Computed values

formula, space group, theory, E_form [eV atom⁻¹]
Ta3Rh, #225, MS0, -0.3
In3WTe2, #139, MACE-MPA-0 (machine-learned potential), 0.3